We ran transition-state theory on r²SCAN+rVV10 (no better than guessing on published processes) on the initial uptake of bis(ethylcyclopentadienyl)ruthenium after the inhibitor butylamine (100 Pa; a full layer wherever it stays) on clean Ru(0001) vs. a-Si3N4 bearing 4.3 NH2/nm² and 4.3 NH/nm² (partial pressure of the precursor: 10 Pa) (remark: this method missed its lab check on sticking probabilities; first steps on ideal surfaces, not a film's selectivity; one patch of a glass that a learned potential made; the slab has a lower form; this approach missed its lab check on selectivity; uptake on Ru(0001) is rough; uptake on Si3N4 is rough) and found that its log10 uptake rate on Ru(0001) minus log10 uptake rate on Si3N4 at 150 °C is 19.8, its log10 uptake rate on Ru(0001) minus log10 uptake rate on Si3N4 at 250 °C is 15.2 and its log10 uptake rate on Ru(0001) minus log10 uptake rate on Si3N4 at 350 °C is 13.4.